wurtzite InN in P63mc, interstitial In, in equilibrium with the phases into which the crystal would decompose by r2SCAN with HSE06 band edges (remark: further charges may be stable) → formation energy in the +3 charge state with the Fermi level at the valence band maximum 0.71 eV, formation energy in the +2 charge state with the Fermi level at the valence band maximum 1.34 eV
lithium hexachloroniobate in R-3, #148, niobium-on-lithium antisite defect, in the growth that favours it most by r2SCAN+rVV10 with HSE06 band edges (remark: further charges may be stable; The perfect crystal gains by a distortion that a defect or a carrier set off in another calculation, so it is probably unstable at 0 K, and these numbers are for the undistorted form) → formation energy in the +3 charge state with the Fermi level at the valence band maximum -6.89 eV, formation energy in the +2 charge state with the Fermi level at the valence band maximum -4.32 eV
hafnium oxide in Pca21, #29, interstitial magnesium atom, in the growth that favours it most by r2SCAN with HSE06 band edges (remark: further charges may be stable) → formation energy in the +1 charge state with the Fermi level at the valence band maximum 0.13 eV
zinc-blende ZnSe in F-43m, interstitial Ti, in the growth that favours it most by r2SCAN with HSE06 band edges (remark: further charges may be stable) → formation energy in the +4 charge state with the Fermi level at the valence band maximum -0.75 eV, formation energy in the +3 charge state with the Fermi level at the valence band maximum -0.58 eV
La1 Mg1 O6 Sr1 Ta1 in Pc, #7, substitutional tungsten impurity at the tantalum site, in the growth that favours it most by r2SCAN with HSE06 band edges → formation energy in the +1 charge state with the Fermi level at the valence band maximum -3.54 eV, formation energy in the 0 charge state with the Fermi level at the valence band maximum 0.62 eV, formation energy in the -1 charge state with the Fermi level at the valence band maximum 5.26 eV, formation energy in the -2 charge state with the Fermi level at the valence band maximum 10.32 eV, formation energy in the -3 charge state with the Fermi level at the valence band maximum 16.29 eV
hexagonal InGaO3 in P63/mmc, Pm on In's site, in the growth that favours it most by r2SCAN with HSE06 band edges → formation energy in the 0 charge state with the Fermi level at the valence band maximum 1.15 eV
Ba3 O7 Sr4 in Immm, #71, substitutional potassium impurity at the barium site, site 4i at 0 0 0.15, in the growth that favours it most by r2SCAN with HSE06 band edges → formation energy in the 0 charge state with the Fermi level at the valence band maximum 0.62 eV, formation energy in the -1 charge state with the Fermi level at the valence band maximum 1.21 eV
rock-salt cadmium oxide, substitutional magnesium impurity at the cadmium site, in the growth that favours it most by r2SCAN with HSE06 band edges → formation energy in the 0 charge state with the Fermi level at the valence band maximum 0.53 eV
Ba2TiO4 in P21/c, Cl on O's site, site 4e at 0.14 0.68 0.64, in the growth that favours it most by r2SCAN with HSE06 band edges (remark: further charges may be stable) → formation energy in the +1 charge state with the Fermi level at the valence band maximum -2.18 eV
K2NiF4-type Ba2ZrO4, barium-on-zirconium antisite defect, in the growth that favours it most by r2SCAN with HSE06 band edges (remark: further charges may be stable) → formation energy in the 0 charge state with the Fermi level at the valence band maximum 3.58 eV, formation energy in the -2 charge state with the Fermi level at the valence band maximum 6.86 eV
YZnPO in R-3m, N on O's site, in the growth that favours it most by r2SCAN with HSE06 band edges → formation energy in the 0 charge state with the Fermi level at the valence band maximum 0.92 eV, formation energy in the -1 charge state with the Fermi level at the valence band maximum 0.94 eV
Nb2 O8 Zn1 Zr1 in P2, #3, niobium-on-zirconium antisite defect, in the growth that favours it most by r2SCAN with HSE06 band edges → formation energy in the +1 charge state with the Fermi level at the valence band maximum -3.67 eV, formation energy in the 0 charge state with the Fermi level at the valence band maximum 0.28 eV, formation energy in the -1 charge state with the Fermi level at the valence band maximum 4.51 eV
Ba2TmNbO6 in Fm-3m, Ti on Nb's site, in the growth that favours it most by r2SCAN with HSE06 band edges → formation energy in the 0 charge state with the Fermi level at the valence band maximum 0.93 eV, formation energy in the -1 charge state with the Fermi level at the valence band maximum 1.86 eV
Tb3ONSe2 in C2/m, O on Se's site, site 4i at 0.21 0 0.15, in the growth that favours it most by r2SCAN with HSE06 band edges → formation energy in the +1 charge state with the Fermi level at the valence band maximum 1.40 eV, formation energy in the 0 charge state with the Fermi level at the valence band maximum 1.47 eV
Bi3 O7 Sb1 in P-1, #2, substitutional chromium impurity at the antimony site, site 1a at 0 0 0, in the growth that favours it most by r2SCAN with HSE06 band edges → formation energy in the +1 charge state with the Fermi level at the valence band maximum 0.31 eV
O2 Rb1 Sm1 in R-3m, #166, substitutional chlorine impurity at the oxygen site, in the growth that favours it most by r2SCAN with HSE06 band edges (remark: further charges may be stable) → formation energy in the +1 charge state with the Fermi level at the valence band maximum -1.28 eV
α-alumina, substitutional rhenium impurity at the aluminum site, in the growth that favours it most by r2SCAN with HSE06 band edges → formation energy in the +4 charge state with the Fermi level at the valence band maximum -5.87 eV, formation energy in the +3 charge state with the Fermi level at the valence band maximum -5.00 eV, formation energy in the +2 charge state with the Fermi level at the valence band maximum -3.56 eV, formation energy in the +1 charge state with the Fermi level at the valence band maximum -1.33 eV, formation energy in the 0 charge state with the Fermi level at the valence band maximum 3.59 eV, formation energy in the -1 charge state with the Fermi level at the valence band maximum 9.78 eV
Cu2InGaO4 in P-3m1, Ga on In's site, in the growth that favours it most by r2SCAN with HSE06 band edges (remark: Its formation energy is below zero at every Fermi level, so either the crystal takes up this defect in bulk, or a competing phase that would limit it isn't listed) → formation energy in the 0 charge state with the Fermi level at the valence band maximum -0.48 eV
ScAl3N4 in Cm, O on N's site, site 2a at 0.56 0 0.25, in the growth that favours it most by r2SCAN with HSE06 band edges (remark: further charges may be stable) → formation energy in the 0 charge state with the Fermi level at the valence band maximum 1.09 eV
Bi1 La1 O4 in C2/c, #15, bismuth-on-lanthanum antisite defect, in equilibrium with the phases into which the crystal would decompose by r2SCAN with HSE06 band edges → formation energy in the 0 charge state with the Fermi level at the valence band maximum 0.13 eV
B6 Ca1 Hf1 O18 Sr6 in R-3, #148, substitutional niobium impurity at the hafnium site, in the growth that favours it most by r2SCAN with HSE06 band edges (remark: further charges may be stable) → formation energy in the +1 charge state with the Fermi level at the valence band maximum -3.18 eV, formation energy in the 0 charge state with the Fermi level at the valence band maximum 0.46 eV, formation energy in the -1 charge state with the Fermi level at the valence band maximum 4.94 eV, formation energy in the -2 charge state with the Fermi level at the valence band maximum 10.18 eV
lanthanum niobate in I41/a, #88, substitutional vanadium impurity at the niobium site, in the growth that favours it most by r2SCAN with HSE06 band edges (remark: further charges may be stable) → formation energy in the 0 charge state with the Fermi level at the valence band maximum 0.23 eV, formation energy in the -1 charge state with the Fermi level at the valence band maximum 4.53 eV, formation energy in the -2 charge state with the Fermi level at the valence band maximum 9.17 eV
h-boron nitride in P63/mmc, #194, substitutional rhenium impurity at the boron site, in the growth that favours it most by r2SCAN+rVV10 with HSE06 band edges → formation energy in the -3 charge state with the Fermi level at the valence band maximum 20.93 eV
marcasite-type iron diphosphide, substitutional nitrogen impurity at the phosphorus site, in the growth that favours it most by r2SCAN with HSE06 band edges → formation energy in the +2 charge state with the Fermi level at the valence band maximum 1.58 eV